rhombohedral ZnInGaO₄ in R3m, point defect Co(In), ordered structural model, uncharged defects at 1 × 10²⁶ m⁻³, orientation-averaged / HSE06 (partly with r²SCAN force constants) + T-matrix and Boltzmann transport (remark: the same calculation in r2SCAN missed its lab check; the real, disordered material conducts heat much less well) / κ_lat at 300 K with the defects modeled as pure mass disorder 24.4 W m⁻¹ K⁻¹ / lattice thermal conductivity at 300 K with defect scattering from force-constant changes only 24.2 W m⁻¹ K⁻¹